Simulation summary

Pb7SSe4Te2 [R-3m], uniaxial [11-20] strain of -0.8% / r2SCAN / mean electron mass 0.15 electron masses
calcium difluoride (CaF2) [Fm-3m], +3% equibiaxial strain in (110) / GLLB-SC / mean electron mass 0.62 electron masses
tellurium(VI) oxide (TeO3) [R-3c], uniaxial [0001] strain of -0.8% / PBEsol / mean electron mass 0.50 electron masses
kesterite Cu2ZnSiS4 [I-4] / TASK / mean electron mass 0.34 electron masses
Pb2In2O5 [Immm] / SOGGA / mean electron mass 0.89 electron masses
Ca2TeF2 [P-3m1], -1% equibiaxial strain in (11-20) / r2SCAN / mean electron mass 0.56 electron masses
C2H8ClN5O [P-1], uniaxial [001] strain of -4.5% / r2SCAN+D4 (remark: doubtful) / mean electron mass 4.10 electron masses
2H-WS2 [P63/mmc] / rVV10 / mean electron mass 0.56 electron masses
LaIn2BiSe4 [P2/m] / LAK (remark: doubtful) / mean electron mass 0.22 electron masses
ordered Cd0.6Mg0.4S0.8Se0.2 [Imm2] / PBEsol / mean electron mass 0.29 electron masses
diarsenic trisulfide (As2S3) [P-1], +1.5% uniaxial deformation along [010], cell otherwise fixed / r2SCAN+D3(BJ) (remark: doubtful) / mean electron mass 0.84 electron masses
C2H8CaN2O4Te2 [P2_1/c], at 8 GPa / r2SCAN / mean electron mass 1.89 electron masses
cadmium aluminum oxide (CdAl2O4) [Imma] / HSE03 / mean electron mass 0.32 electron masses
AgBi2S3Cl [P21/m], +2% biaxial strain in the (001) plane / rSCAN / mean electron mass 0.31 electron masses
CFN [Pmmn], at 1.5 GPa / TASK / mean electron mass 0.82 electron masses
ZnBr3 [C2] / HSE06 (remark: doubtful) / mean electron mass 3.59 electron masses
C10H8As3O6V [C2] / r2SCAN+D3(BJ)-ATM / mean electron mass 1.07 electron masses
YScAlN3 [Imm2] / r2SCAN+rVV10 (remark: doubtful) / mean electron mass 0.32 electron masses
CuAsSeTe [R-3m] / rSCAN / mean electron mass 0.11 electron masses
Al3N2P [Cmc2_1] / r2SCAN / mean electron mass 0.39 electron masses
Ca2AuO2Cl [R-3m], +1% biaxial strain in the (0001) plane / MS0 / mean electron mass 0.54 electron masses
ordered Zr0.25Ti0.75S2 [R-3m] / r2SCAN+D3(BJ) / mean electron mass 0.53 electron masses
sinoite (disilicon dinitride oxide), [100], [010] shear strain component = +2.4% / HSE06 / mean electron mass 0.46 electron masses
ordered Si0.5Ge0.5S2 [I-4], -1% equibiaxial strain in (100) / HSE06 / mean electron mass 1.00 electron masses